Computed values

[DD-PBE0 on HSE06 geometries] alpha-quartz SiO2, defect pair of an oxygen interstitial and germanium replacing silicon (O_i–Ge_Si), q = +2, S = 1, approximate C1 symmetry: integrated spin density summed over all Ge sites = 0.00 electrons, integrated spin density summed over all O sites = 1.98 electrons, integrated spin density summed over all Si sites = 0.02 electrons